DFT results

yttrium niobate in P2/c, +1.2% axial strain in the [100] direction by HSE06 hybrid DFT -> longest distance from O to its first shell of neighbours 1.967 Å, mean transverse strain -0.358 %
Mg3ZnO4 in C2/m, -1.5% biaxial strain in the (100) plane by r2SCAN meta-GGA -> longest distance from O to its first shell of neighbours 2.123 Å, strain normal to the (100) plane 0.680 %
thortveitite (Sc2Si2O7) in C2/m, -1.5% biaxial strain in the (100) plane by r2SCAN meta-GGA -> longest distance from O to its first shell of neighbours 1.625 Å, strain normal to the (100) plane 1.236 %
titanium dioxide in Pna21, +1% axial strain in the [010] direction by DFT (PBEsol) -> longest distance from O to its first shell of neighbours 1.805 Å, mean transverse strain -0.439 %
Ba2LaRuO6 in P-1, at 8 gigapascals by HSE06 hybrid DFT (remark: not the ground state) -> longest distance from O to its first shell of neighbours 1.926 Å, change in volume -5.193 %
orthorhombic tridymite (SiO2) in C2221, -1% uniaxial strain along [001] by HSE06 hybrid DFT -> longest distance from O to its first shell of neighbours 1.611 Å
SnHfSiGeO7 in P1, -1.2% axial strain in the [001] direction by r2SCAN meta-GGA -> longest distance from O to its first shell of neighbours 1.768 Å, mean transverse strain 0.313 %
lithium platinate in C2/m, at 10 gigapascals by r2SCAN meta-GGA -> longest distance from O to its first shell of neighbours 2.095 Å, change in volume -7.054 %
hafnium oxide in Pca21, -0.5% axial strain in the [100] direction by r2SCAN meta-GGA -> longest distance from O to its first shell of neighbours 2.234 Å, mean transverse strain 0.120 %
Ba3MoO6 in C2/m, ε_biax = +1.5% in the (001) plane by r2SCAN meta-GGA -> longest distance from O to its first shell of neighbours 1.936 Å, strain normal to the (001) plane -1.845 %
Bi2GeO5 in Cmc21, ε_biax = +2% in the (001) plane by r2SCAN meta-GGA -> longest distance from O to its first shell of neighbours 2.838 Å, strain normal to the (001) plane -0.671 %
Rh2O3(II)-type gallium oxide, ε_biax = -1% in the (100) plane by r2SCAN meta-GGA -> longest distance from O to its first shell of neighbours 2.168 Å, strain normal to the (100) plane 1.138 %
LaLu3O6 in Pmn21, +2% biaxial strain in the (100) plane by r2SCAN meta-GGA -> longest distance from O to its first shell of neighbours 3.014 Å, strain normal to the (100) plane -1.116 %
ScSbO4 in Cmmm, ε_biax = -1% in the (010) plane by r2SCAN meta-GGA -> longest distance from O to its first shell of neighbours 2.163 Å, strain normal to the (010) plane 0.378 %
Ba4P2O in Cmce by r2SCAN meta-GGA -> longest distance from O to its first shell of neighbours 2.972 Å
LuMoO4Br in P-1, -1.6% axial strain in the [001] direction by HSE06 hybrid DFT -> longest distance from O to its first shell of neighbours 1.805 Å, mean transverse strain 0.371 %